- CuAgHgSnSe4 (space group I-4): MS2 (remark: doubtful: it includes the strain energy of another functional's geometry) energy of formation -0.21 eV per atom
- RuNiIr (space group I4mm): r²SCAN volume 12.8 Å³ per atom
- Al$_3$InSb$_4$ (space group Pmm2, No. 25): LDA calculated band gap 0.72 eV
- Zn$_2$Pb$_2$STe$_2$Se (space group Pm, No. 6): r²SCAN density 6.460 g/cm³, mean distance to the nearest neighbour 2.607 Å, lattice constant a 6.928 Å, lattice constant b 4.324 Å, lattice constant c 8.288 Å, β of the conventional cell 109.3 °